subsurface interstitial Cl under the Rh(110) surface (1.6 Cl atoms/nm², most stable site 2.15 to 4.3 Å deep) was studied in rev-vdW-DF2 (remark: metastable, as a structure with a displaced host atom lies over 1 eV lower), where its Cl height above the topmost atoms of the clean surface equals -3.77 Å, its Cl–Rh NN distance equals 2.15 Å and its atoms-in-molecules (AIM) charge of chlorine equals -0.34 e.